First-principles data

Calculations on bcc W Σ3 (111)[1-10] symmetric tilt grain boundary containing Re solute (W substitutional site, 2.0 Å off the boundary plane, 1 solute/0.70 nm²) with DFT-r2SCAN (remark: this method missed its lab check) yield a segregation energy from a substitutional site in bulk W (negative if bound) of -0.33 eV.